DFT results

## Ag₂ZnSiTe₄ [I4̄2m, #121]
B3PW91 results
calculated minimum vertical band gap: 1.200 eV

## Rb₂SCl₆ [Fm3̄m, #225], [111] axis strained uniaxially by +0.5%
B1WC results
calculated minimum vertical band gap: 3.268 eV

## cesium rhodium telluride (CsRhTe₂) [R3̄m, #166]
PBEsol0 results
calculated minimum vertical band gap: 1.818 eV

## barium bismuth oxide (Ba₄Bi₂O) [I4mm, #107], lattice fixed to that of Sr₄Bi₂O
GLLB-SC results
calculated minimum vertical band gap: 0.845 eV